Simulation summary

formula, symmetry, case, functional, remark, result
Ag0.25Cu1.75CdGeS4, Pmn21, random alloy, r²SCAN, -, volume 20 Å³ per atom
YVO4, I41/amd, interstitial H, DD-RSH-CAM, -, PL band width W(300 K) for hole capture by the 0 state 0.84 eV
Zr(PO4)F, "C2/c, monoclinic", Al-on-Zr substitution, r2SCAN with HSE06 band edges, further charges may be stable, ZPL of the conduction-band-to-defect transition (initial charge state 0) 4.30 eV; relaxation energy for electron capture in charge state 0 1.59 eV; average phonon energy ⟨ħω⟩ for electron trapping at a defect of charge 0 87 meV; lower bound on the HR factor for electron capture at charge 0 18.2; classical ΔE_b for nonradiative electron capture at charge 0 1.16 eV; photoluminescence peak energy for radiative recombination of a conduction-band electron with the defect in charge state 0 2.71 eV
sulvanite copper niobium selenide(100), "P-43m, cubic", "half a layer of Cu termination above 2 Se, from the bulk band edges", HSE06, -, ionisation energy 5.1 eV